Pr4Cu2O7 in C2/m by DFT-r2SCAN → density 6.76 g/cm³, energy above competing phases 31 meV/atom
Hg2VF6 in Imma, no. 74 by r2SCAN+U → volume 35 Å³/atom
RbCd4S4Cl in P3m1, no. 156 by DFT-r2SCAN → density 4.29 g/cm³, energy above competing phases 54 meV/atom, cohesive energy 2.84 eV/atom
K2AgTeI in R-3m by DFT-HSE06 → calculated least direct gap 1.66 eV
ReRu4B5 in Amm2 by DFT-r2SCAN → calculated band gap 0.0 eV
MnSbF8 in C2, no. 5 by r2SCANh → net moment 0.0 μB/atom
CuTaO3 in R-3c by DFT-r2SCAN → mean voltage with Li down to 0.05 V 0.97 V, capacity for Li down to 0.05 V 596 mAh/g, change of volume with Li down to 0.05 V 99 %
PbSiO3 (lead metasilicate) in P2_1/c, no. 14 by DFT-PBE → density 5.54 g/cm³, energy above competing phases 16 meV/atom, cohesive energy 5.52 eV/atom; vs experiment: PbSiO3 (phase not stated): density = 6.49 g/cm³ (298 K)